DFT results

When a (001)-oriented YZr5Zn6 surface (Immm, orthorhombic) (21.2 Å film) is calculated with DFT-r2SCAN, the surface energy γ is 1.80 J m⁻².

We ran DFT-PBEsol on a (11-20)-oriented HgSnS surface (P3m1, trigonal) (3.9 Å film) (remark: doubtful: the reference from which the result counts may be unsound) and found that its surface energy γ is 0.27 J m⁻².

We ran DFT-PBEsol on a (100)-oriented TlSbF6 surface (C2/m, monoclinic) (11.4 Å film) and found that its surface energy γ is 0.06 J m⁻².

When a (010)-oriented La2NiSb surface (Pnma, orthorhombic) (4.5 Å film) is calculated with DFT-HSE06 (remark: doubtful: it includes the strain energy of another functional's geometry), the surface energy γ is 1.04 J m⁻².

We ran DFT-HSE06 on a (100)-oriented Pd7InSb2As2 surface (C2/m, monoclinic) (8.1 Å film) (remark: doubtful: it includes the strain energy of another functional's geometry) and found that its surface energy γ is 0.86 J m⁻².

We ran PET-OMat-S (machine-learned potential) on a (100)-oriented Cd5Se4Te surface (I-4, tetragonal) (9.7 Å film) and found that its surface energy γ is 0.48 J m⁻².

When a (001)-oriented BaAg4As2 surface (P42/mnm, tetragonal) (10.7 Å film) is calculated with DFT-PBEsol, the surface energy γ is 0.81 J m⁻².

When a (010)-oriented FePd5 surface (Cmmm, orthorhombic) (22.9 Å film) is calculated with MEAM (force field), the surface energy γ is 1.78 J m⁻².

We ran N12 on a (110)-oriented Sn2SSe2Te surface (Imm2, orthorhombic) (10.9 Å film) (remark: doubtful: it includes the strain energy of another functional's geometry) and found that its surface energy γ is 0.15 J m⁻².

When a (10-10)-oriented Ta2Ni3Ge surface (P63/mmc, hexagonal) (8.4 Å film) is calculated with HSE12 (remark: doubtful: it includes the strain energy of another functional's geometry), the surface energy γ is 2.63 J m⁻².

We ran DFT-PBEsol on a (010)-oriented Mg2Cu surface (Fddd, orthorhombic) (6.7 Å film) and found that its surface energy γ is 1.11 J m⁻².

When the (010) surface of MgLa2ZrO6 (P21/c) (5.8 Å film) is calculated with r2SCAN+D3(BJ), the surface energy γ is 1.43 J m⁻².

We ran HSE12 on a (100)-oriented RhPt5 surface (Cmmm, orthorhombic) (3.9 Å film) (remark: doubtful: it includes the strain energy of another functional's geometry) and found that its surface energy γ is 2.14 J m⁻².

We ran vdW-DF-C09 on the (100) surface of Ir3Cu4Al3 (P2/m) (5.6 Å film) (remark: doubtful: it includes the strain energy of another functional's geometry) and found that its surface energy γ is 2.37 J m⁻².

We ran DFT-HSE06 on a (100)-oriented SrRhZn surface (P4/nmm, tetragonal) (6.7 Å film) (remark: doubtful: it includes the strain energy of another functional's geometry) and found that its surface energy γ is 0.85 J m⁻².

We ran HSE12s on a (110)-oriented ScAuAg surface (P4/mmm, tetragonal) (5.0 Å film) (remark: doubtful: it includes the strain energy of another functional's geometry) and found that its surface energy γ is 1.14 J m⁻².